Simulation summary

Crystal	Space group	Case	Method	Remark	Orientationally averaged electronic relative permittivity ε_r,∞	n_avg (long-wavelength limit, mean over directions)
MgCdSi2As4	I-4, No. 82	under uniaxial strain of +2.4% in the [110] direction	DFT-PBEsol	doubtful	11.96	3.459